free-standing brookite TiO₂ nanosheet with (100) faces and 6 cation layers, indexed in a 9.2 × 5.4 × 5.1 Å basis, double-sided HF adsorption, 3 per side per 28 Å² cell / r²SCAN on r²SCAN+rVV10 geometries (remark: not checked against measurements; these methods wrongly put other TiO2 phases below rutile) / total energy referenced to the bulk P42/mnm rutile phase and isolated HF molecules (T = 0 K): -365.8 meV per cation / relative energy of the corresponding bulk phase (bulk rutile, P42/mnm, taken as zero): -28.7 meV per cation